Computed values

| crystal | symmetry | method | remark | E_form [eV atom⁻¹] |
|---|---|---|---|---|
| Ga₂InPSb₂ | I-4m2, No. 119 | r²SCAN | - | -0.23 |
| RuZn₂Zr | P4/mmm, No. 123 | GGA-PBEsol | - | -0.24 |
| AlGaIn₆P₈ | R3m, No. 160 | LDA | doubtful: it includes the strain energy of another functional's geometry | -0.27 |
| AlCuInLiS₂Te₂ | P1, No. 1 | vdW-DF2 | - | -0.80 |
| C15 Laves phase TaV₂ | - | SOGGA | - | -0.11 |
| Cs5CuSb2 | R-3m | PET-OMat-S+D3(BJ) (machine-learned potential) | - | -0.34 |
| Ag₂SiTe₄Zn | I-4, No. 82 | HSE | - | -0.29 |
| WRh6Sn | P4/mmm | optB86b-vdW | doubtful: it includes the strain energy of another functional's geometry | -0.32 |
| ScIrRhGa | F-43m | BEEF-vdW | - | -0.89 |
| MgNbSb | P4/nmm, No. 129 | GGA-PBEsol | - | -0.27 |
| As₂Bi₂CdGe₂Mg | C2, No. 5 | HSE | doubtful: it includes the strain energy of another functional's geometry | -0.05 |
| Al₅IrTi | P4/mmm, No. 123 | mBEEF | - | -0.60 |
| Ca₂Cu₃Y | P4/mmm, No. 123 | PET-MAD-S 1.6 (machine-learned potential) | - | -0.10 |
| Li4CuAsBrCl | Imm2 | optPBE-vdW | - | -1.06 |
| Li4SrP2 | R-3m | BEEF-vdW | - | -0.87 |
| Co₄Ga₂InMn | Pmmm, No. 47 | GGA-PBEsol | - | -0.11 |
| CaGeNiSi₂ | I4mm, No. 107 | LDA | - | -0.58 |
| AsCsK₂ | Fm-3m, No. 225 | PET-OMAD-S (machine-learned potential) | - | -0.31 |
| CoInIrSc | F-43m, No. 216 | GGA-PBEsol | - | -0.45 |
| La₅Mg₄Y₃ | I4/mmm, No. 139 | r²SCAN+SOC | - | -0.07 |
| HfRhPdZn | I-4m2 | r²SCAN | - | -0.79 |
| Mg₂SSe₃Zn₂ | Pc, No. 7 | GGA-PBEsol | - | -0.98 |
| Mo₄SeTe₇ | Cm, No. 8 | rev-vdW-DF2 | - | -0.22 |
| As₃Ba | C2/m, No. 12 | HSE | - | -0.75 |